Computed values

Within DFT-PBEsol, zirconium titanate (ZrTiO4) [I-4m2] (biaxial ε∥ = -3%, (001) plane) is found to have a strain energy of 18.97 meV atom⁻¹ and an avg. in-plane stress (+ = tension) of -7.810 GPa.
ZrTi3O8 [C2/m] (+2% equibiaxial strain in (001), other strain components zero) was studied in rigid-ion Morse (force field), where its strain energy equals 14.26 meV atom⁻¹ and its avg. in-plane stress (+ = tension) equals 9.906 GPa.
Mg4Ni3 [C2/m] (biaxial ε∥ = -1.5%, (001) plane) was studied in MACE-MPA-0 (machine-learned potential), where its strain energy equals 1.286 meV atom⁻¹ and its avg. in-plane stress (+ = tension) equals -0.797 GPa.
Within PET-OMat-S (machine-learned potential), cesium tin(IV) iodide double perovskite (uniaxial [111] strain of +1%) is found to have a strain energy of 0.097 meV atom⁻¹ and a uniaxial stress (+ tensile, − compressive) of 0.069 GPa.
Na3ClI2 [P-3m1] (biaxial ε∥ = +1.5%, (0001) plane) was studied in DFT-PBE, where its strain energy equals 0.878 meV atom⁻¹ and its avg. in-plane stress (+ = tension) equals 0.443 GPa.
Hf3TiO8 [Immm] (biaxial ε∥ = +2.25%, (001) plane) was studied in DFT-PBEsol (remark: doubtful), where its strain energy equals 20.81 meV atom⁻¹.
RuIn3 [P4_2/mnm] (uniaxial [110] strain of -3%) was studied in SevenNet-l3i5 (machine-learned potential), where its strain energy equals 6.044 meV atom⁻¹ and its uniaxial stress (+ tensile, − compressive) equals -2.782 GPa.
Within MACE-MPA-0 (machine-learned potential), MnFePtNi [Pmmm] (biaxial ε∥ = +1%, (100) plane) (remark: not the ground state) is found to have a strain energy of 2.092 meV atom⁻¹ and an avg. in-plane stress (+ = tension) of 2.485 GPa.
Within DFT-PBE, SnGe4Si [Imm2] (biaxial ε∥ = -2%, (001) plane) (remark: doubtful) is found to have a strain energy of 6.828 meV atom⁻¹.
silica (SiO2) [Ima2] (uniaxial [100] strain of +0.75%) was studied in DFT-PBEsol, where its strain energy equals 0.037 meV atom⁻¹ and its uniaxial stress (+ tensile, − compressive) equals 0.122 GPa.
Within PBE+D3(BJ), cadmium chloride (CdCl2) [R-3m] (uniaxial [1-100] strain of +1.5%, laterally clamped) is found to have a strain energy of 0.534 meV atom⁻¹ and a uniaxial stress (+ tensile, − compressive) of 0.791 GPa.
Within DFT-PBE, YScTa2O8 [P2] (uniaxial [010] strain of -1%) is found to have a strain energy of 0.397 meV atom⁻¹ and a uniaxial stress (+ tensile, − compressive) of -1.008 GPa.
Within DFT-PBE, Ir2GeSi [P2_1] (+1.5% equibiaxial strain in (001), other strain components zero) is found to have a strain energy of 8.856 meV atom⁻¹ and an avg. in-plane stress (+ = tension) of 6.705 GPa.
Within PET-OMat-S (machine-learned potential), thortveitite-type indium germanate [C2/m] (uniaxial [001] strain of +1%) is found to have a strain energy of 0.528 meV atom⁻¹ and a uniaxial stress (+ tensile, − compressive) of 1.283 GPa.
Within DFT-PBEsol, a two-dimensional structure of SnPtS4 (strained +2.4% along both in-plane axes) is found to have a strain energy of 12.98 meV atom⁻¹ and an average in-plane stress σ2D (+ tensile, − compressive) of 2.279 N/m.
A two-dimensional structure of zirconium ditelluride (ZrTe2) (strained -0.75% along both in-plane axes) was studied in PET-OMAD-S (machine-learned potential), where its strain energy equals 0.741 meV atom⁻¹ and its average in-plane stress σ2D (+ tensile, − compressive) equals -0.386 N/m.
anatase TiO2 [I41/amd] (-2% biaxial strain in the (001) plane) was studied in GFN1-xTB (tight binding), where its strain energy equals 5.577 meV atom⁻¹ and its avg. in-plane stress (+ = tension) equals -4.365 GPa.
Ge5Si3 [P3m1] (uniaxial [11-20] strain of +1%, laterally clamped) was studied in DFT-PBE, where its strain energy equals 1.013 meV atom⁻¹ and its uniaxial stress (+ tensile, − compressive) equals 1.445 GPa.
Within rev-vdW-DF2, Mo2SeTe3 [P-6m2] (biaxial ε∥ = -2%, (0001) plane) (remark: doubtful) is found to have a strain energy of 10.56 meV atom⁻¹.
Within DFT-PBE, HZO (HfZrO4) [Pc] (biaxial ε∥ = -1.5%, (001) plane) is found to have a strain energy of 6.740 meV atom⁻¹ and an avg. in-plane stress (+ = tension) of -5.920 GPa.
Within MACE-MPA-0 (machine-learned potential), LiBaGaP2 [I-4m2] (uniaxial [001] strain of +2%, laterally clamped) is found to have a strain energy of 2.125 meV atom⁻¹ and a uniaxial stress (+ tensile, − compressive) of 1.565 GPa.
CrNiSe2 [P-3m1] (+0.8% uniaxial strain along [1-100]) was studied in PET-OMat-S (machine-learned potential), where its strain energy equals 0.267 meV atom⁻¹ and its uniaxial stress (+ tensile, − compressive) equals 0.643 GPa.
KH2PO3Te [Cm] (uniaxial [010] strain of -1.2%) was studied in DFT-PBEsol, where its strain energy equals 0.360 meV atom⁻¹ and its uniaxial stress (+ tensile, − compressive) equals -0.527 GPa.
Within DFT-PBEsol, Zr4CAs4 [I4/mmm] (biaxial ε∥ = -3.6%, (001) plane) is found to have a strain energy of 23.76 meV atom⁻¹ and an avg. in-plane stress (+ = tension) of -4.329 GPa.
MgCdSSe [Pmm2] (biaxial ε∥ = -2%, (001) plane) was studied in PET-OMAD-S (machine-learned potential), where its strain energy equals 2.818 meV atom⁻¹ and its avg. in-plane stress (+ = tension) equals -0.918 GPa.
Within PET-OMAD-S (machine-learned potential), Be4TeO7 [F-43m] (biaxial ε∥ = -0.5%, (111) plane) is found to have a strain energy of 0.570 meV atom⁻¹ and an avg. in-plane stress (+ = tension) of -1.961 GPa.
W4S7Te [Cm] (uniaxial [100] strain of -1.6%) was studied in PET-MAD-S 1.6+D3(BJ) (machine-learned potential), where its strain energy equals 3.329 meV atom⁻¹ and its uniaxial stress (+ tensile, − compressive) equals -3.507 GPa.
ZnCdSSe [Pm] (uniaxial [010] strain of -1%) was studied in Stillinger-Weber (force field), where its strain energy equals 0.691 meV atom⁻¹ and its uniaxial stress (+ tensile, − compressive) equals -0.937 GPa.
A two-dimensional structure of MoSSe (strained +0.5% along both in-plane axes) was studied in DFT-r2SCAN, where its strain energy equals 0.588 meV atom⁻¹ and its average in-plane stress σ2D (+ tensile, − compressive) equals 0.767 N/m.
InGaAsSb [R3m] (biaxial ε∥ = -1.5%, (0001) plane) was studied in PET-MAD-S 1.6 (machine-learned potential), where its strain energy equals 4.038 meV atom⁻¹ and its avg. in-plane stress (+ = tension) equals -1.511 GPa.
SrHfTa2O8 [Cm] (biaxial ε∥ = +1.5%, (001) plane) was studied in DFT-PBEsol, where its strain energy equals 3.131 meV atom⁻¹ and its avg. in-plane stress (+ = tension) equals 2.875 GPa.
Ti2Se3Te [P3m1] (biaxial ε∥ = +1%, (0001) plane) was studied in LAK (remark: doubtful: it includes the strain energy of another functional's geometry), where its strain energy equals -11.98 meV atom⁻¹.